Simulation summary

compound & symmetry & system & functional & result & lab value \\
\hline
orthorhombic KLiAlF$_{5}$ & Cmcm & - & DFT-PBE & density 2.92 g/cm³; energy above competing phases 50 meV/atom; cohesive energy 4.68 eV/atom & - \\
orthorhombic KCu$_{2}$VS$_{4}$ & Ama2 & - & DFT-r2SCAN & density 3.24 g/cm³; energy above competing phases -9 meV/atom; cohesive energy 4.11 eV/atom & - \\
BaHgSn & P63/mmc & - & DFT-PBE & density 7.24 g/cm³; energy above competing phases -32 meV/atom; cohesive energy 2.34 eV/atom; states at Fermi level 0.11 per eV per atom & - \\
monoclinic Na$_{4}$Mn$_{3}$H$_{2}$S$_{6}$ & Cm & - & DFT-r2SCAN & density 2.32 g/cm³; cohesive energy 3.45 eV/atom & - \\
rhombohedral Sr$_{3}$(AsO$_{4}$)$_{2}$ & R$\bar{3}$m & - & DFT-r2SCAN & density 4.96 g/cm³; energy above competing phases -162 meV/atom; cohesive energy 5.12 eV/atom & - \\
hexagonal Ba$_{2}$Ca$_{3}$Bi$_{3}$O$_{12}$ & P$\bar{6}$2m & - & DFT-r2SCAN & density 6.61 g/cm³; cohesive energy 4.72 eV/atom; states at Fermi level 0.147 per eV per atom & - \\
BaRh2O4 & C2/m & no spin & DFT-r2SCAN & density 6.66 g/cm³; cohesive energy 5.01 eV/atom & - \\
tetragonal Hf$_{3}$Ni$_{2}$ & P4/mbm & - & DFT-r2SCAN & density 12.66 g/cm³; cohesive energy 6.03 eV/atom; states at Fermi level 0.94 per eV per atom & - \\
hexagonal ScCuGe & P6$_{3}$mc & - & DFT-r2SCAN & density 6.15 g/cm³; energy above competing phases -66 meV/atom; cohesive energy 4.64 eV/atom; states at Fermi level 0.12 per eV per atom & - \\
tetragonal RbLa$_{2}$Br$_{5}$ & I4/mcm & - & r2SCAN+rVV10 & density 5.07 g/cm³; cohesive energy 4.12 eV/atom & - \\
hexagonal NbHSe$_{2}$ & P6$_{3}$/mmc & - & vdW-DF-cx & density 6.25 g/cm³; energy above competing phases -54 meV/atom & - \\
tetragonal La$_{2}$CoO$_{4}$ & I4/mmm & - & PBE+U & density 6.41 g/cm³ & - \\
orthorhombic AcI$_{3}$ & Cmcm & - & r2SCAN+D4 & density 6.06 g/cm³ & - \\
rhombohedral CsMgH$_{3}$ & R$\bar{3}$m & - & DFT-r2SCAN & density 3.29 g/cm³; energy above competing phases 13 meV/atom; cohesive energy 2.20 eV/atom & - \\
rhombohedral Pb$_{2}$ScNbO$_{6}$ & R3m & - & r2SCAN+rVV10 & density 7.91 g/cm³; cohesive energy 6.00 eV/atom & - \\
orthorhombic NaVO$_{3}$ & Pnma & - & DFT-r2SCAN & density 2.78 g/cm³; cohesive energy 5.34 eV/atom & density 2.877 g/cm³ (β, metamunirite, synthetic, specific gravity) \\
monoclinic NaRhAs & P2$_{1}$/c & - & DFT-r2SCAN & density 5.97 g/cm³; energy above competing phases 14 meV/atom; cohesive energy 3.71 eV/atom; states at Fermi level 0.04 per eV per atom & - \\
Li3NiCoO5 & P-1 & - & r2SCAN+U & density 4.59 g/cm³; energy above competing phases 10 meV/atom & - \\
orthorhombic LiLuO$_{2}$ & Pmmn & NSP calculation & DFT-r2SCAN & density 7.59 g/cm³; cohesive energy 6.04 eV/atom & - \\
K3TiF6 & P21/c & - & r2SCAN+U & density 2.76 g/cm³; energy above competing phases 9 meV/atom & - \\
LuYMn2Co8 & P6/mmm & - & DFT-r2SCAN & density 8.28 g/cm³; energy above competing phases 33 meV/atom; cohesive energy 4.51 eV/atom; states at Fermi level 0.61 per eV per atom & - \\
tetragonal CsAlI$_{4}$ & I$\bar{4}$ & - & r2SCAN+rVV10 & density 4.25 g/cm³; energy above competing phases -87 meV/atom; cohesive energy 2.90 eV/atom & - \\
Li6Pt2Sn & P6/mmm & - & DFT-r2SCAN & density 6.97 g/cm³; energy above competing phases -1 meV/atom; cohesive energy 3.22 eV/atom; states at Fermi level 0.23 per eV per atom & - \\
cubic CeRh$_{3}$ & Pm$\bar{3}$m & - & DFT-r2SCAN & density 11.37 g/cm³; energy above competing phases -71 meV/atom; cohesive energy 5.73 eV/atom; states at Fermi level 0.78 per eV per atom & - \\
cubic ZrRh$_{2}$Zn & Fm$\bar{3}$m & - & DFT-r2SCAN & density 9.81 g/cm³; energy above competing phases -98 meV/atom; cohesive energy 5.34 eV/atom; states at Fermi level 0.19 per eV per atom & - \\
K4CuO4 & I-4 & - & DFT-r2SCAN & density 2.66 g/cm³; cohesive energy 3.11 eV/atom & - \\
monoclinic Mn$_{3}$F$_{8}$ & C2/m & - & r2SCAN+U & density 3.56 g/cm³; energy above competing phases 17 meV/atom & - \\
tetragonal PaBeGe & P4/nmm & - & DFT-r2SCAN & density 9.80 g/cm³; energy above competing phases 268 meV/atom; cohesive energy 4.88 eV/atom; states at Fermi level 1.15 per eV per atom & - \\
orthorhombic BiFeO$_{3}$ & - & - & r2SCAN+U & density 8.64 g/cm³; energy above competing phases 23 meV/atom & BiFeO3 (phase not stated): density 8.38 g/cm³ (ceramic, X-ray density, nominal composition, minor impurity phases present, X-ray diffraction) \\
monoclinic RbPbLuF$_{6}$ & Pc & - & DFT-PBE & density 5.45 g/cm³; energy above competing phases 28 meV/atom; cohesive energy 4.84 eV/atom & - \\
K2PdAs2 & Cmcm & - & DFT-PBE & density 3.97 g/cm³; energy above competing phases 174 meV/atom; cohesive energy 2.63 eV/atom; states at Fermi level 0.75 per eV per atom & - \\
monoclinic BaB$_{2}$O$_{3}$F$_{2}$ & P2$_{1}$ & - & DFT-PBE & density 4.49 g/cm³; energy above competing phases 0 meV/atom; cohesive energy 6.21 eV/atom & - \\